crystal	symmetry	functional	remark	highest zone-center phonon [cm⁻¹]
Co1 Ni1 Sn2	P$\bar{3}$m1	DFT-PBE	without LO-TO splitting	217